DFT results

Formula	Space group	System	Method	Result	measured
ZrO$_2$(100)	P4$_2$/nmc	7.2 Å film	r²SCAN	electron affinity χ 2.19 eV	ZrO2 (phase not stated): electron affinity 2.07 eV
HfSnS$_4$(110)	Imma	5.1 Å film	HSE06@PBE	computed bandgap energy 2.13 eV	-
In	Im-3m	(001) surface, 9.5 Å film	GGA-PBE	work function φ 3.85 eV	In (tetragonal, I4/mmm): work function 4.12 eV
Mg$_2$ZnO$_3$(11-20)	P-3m1	4.5 Å film	rigid-ion Morse (force field)	surface energy γ 2.03 J/m^2	-